DFT results

Within GGA-PBE, Hf₂CN (C2/m, No. 12) is found to have a density of states within about 0.4 eV of the Fermi level of 0.230 states/eV per atom. TaHfVC₂ (R3m, No. 160) was studied in r²SCAN (remark: doubtful), where its density of states within about 0.4 eV of the Fermi level equals 0.354 states/eV per atom. LaYRh₂As₂ (Imm2, No. 44) (superlattice with a 1 + 1 repeat) was studied in GGA-PBEsol, where its density of states within about 0.4 eV of the Fermi level equals 0.548 states/eV per atom. Within r²SCAN, GaAlNAs (P3m1, No. 156) is found to have a density of states within about 0.4 eV of the Fermi level of 0.119 states/eV per atom. ZrTiWN3 (P3m1) was studied in RPBE, where its density of states within about 0.4 eV of the Fermi level equals 0.448 states/eV per atom. Within MS2, 4H-Ag (P6₃/mmc, No. 194) is found to have a density of states within about 0.4 eV of the Fermi level of 0.275 states/eV per atom. Within GGA-PBE, AgIr (P4/nmm, No. 129) (superlattice with a 2 + 2 repeat) is found to have a density of states within about 0.4 eV of the Fermi level of 0.689 states/eV per atom, a shear modulus (Hill average) of 73.18 GPa, a Young's modulus (Hill average) of 191.2 GPa, a Drude plasma energy (mean over directions) of 4.820 eV, a Drude plasma energy (in the basal plane) of 5.237 eV and a Drude plasma energy (along c) of 3.853 eV. TaSnC₂ (P3m1, No. 156) (superlattice with a 2 + 2 repeat) was studied in GGA-PBEsol, where its density of states within about 0.4 eV of the Fermi level equals 0.239 states/eV per atom. Within GGA-PBEsol, Y₂Ir₂MgAl (Pmma, No. 51) (superlattice with a 1 + 1 repeat) is found to have a density of states within about 0.4 eV of the Fermi level of 0.620 states/eV per atom. AuNiPdGe (P3m1) was studied in AM05 (remark: doubtful), where its density of states within about 0.4 eV of the Fermi level equals 0.667 states/eV per atom. Within r²SCAN, HfMoN₂ (P-3m1, No. 164) is found to have a density of states within about 0.4 eV of the Fermi level of 0.322 states/eV per atom. PdPb₄ (Ccce, No. 68) was studied in RPBE, where its density of states within about 0.4 eV of the Fermi level equals 0.494 states/eV per atom. Within GGA-PBEsol, Pb2FeSe2Te (P3m1) is found to have a density of states within about 0.4 eV of the Fermi level of 0.761 states/eV per atom, a spin polarisation near the Fermi level of -54.76 % and a largest spin moment on one atom of 3.141 μB. V₃Mn₃Sn₂ (P-6m2, No. 187) was studied in GGA-PBEsol, where its density of states within about 0.4 eV of the Fermi level equals 0.901 states/eV per atom, its spin polarisation near the Fermi level equals 8.15 % and its largest spin moment on one atom equals 1.525 μB. TaInSeS (Pmm2, No. 25) (superlattice with a 3 + 3 repeat) was studied in AM05, where its density of states within about 0.4 eV of the Fermi level equals 0.382 states/eV per atom. Within GGA-PBEsol, BaTaO₃ (Pm-3m, No. 221) (remark: doubtful) is found to have a density of states within about 0.4 eV of the Fermi level of 0.229 states/eV per atom.